Computed values

Pt on Si's site with added H near the interface of SiO2 on Si(001) (model 3), 3.4 Å into the Si from interface 1
functional: DFT-r2SCAN
remark: one site in one model; the passivant doesn't stay bonded at the defect; not checked against measurements
transition level above valence band of Si (+1/0): 0.08 eV
transition level above valence band of Si (0/-1): 0.26 eV